Calculated properties

With r2SCAN molecular dynamics, we obtain for one impact of a neutral 25 eV Xe atom on clean monoclinic HfO2(-111) surface (0° incidence, aim 0.1 Å from the highest Hf atom, line of flight 1.69 Å from O at 0 Å and 0.10 Å from Hf at −0.9 Å relative to the top, T_slab = 0 K) (remark: one trajectory, not a mean) a greatest depth of the Xe (below the host's highest atom, negative above it) of -0.78 Å, a closest approach of the projectile to any Hf atom of 1.89 Å and a closest approach of the projectile to any O atom of 2.21 Å.